Simulation summary

Crystal & Space group & System & Method & Surface energy [J/m2] \\
\hline
(001)-oriented TaSn surface & P213, no. 198 & 13.5 Å film & r2SCAN meta-GGA & 1.4 \\